Calculated properties

According to r2SCAN+rVV10, a neutral Cd atom on Ga's site in H-covered GaP(001)-2×2 (one H on each dimer, 1.18 nm² cell) (remark: this method missed its lab check) has a segregation energy from the tenth atomic layer to the second atomic layer (negative if favourable) of -0.51 eV, a segregation energy from the tenth atomic layer to the fourth atomic layer (negative if favourable) of -0.42 eV, a segregation energy from the tenth atomic layer to the sixth atomic layer (negative if favourable) of 0.02 eV and a segregation energy from the tenth atomic layer to the eighth atomic layer (negative if favourable) of -0.08 eV.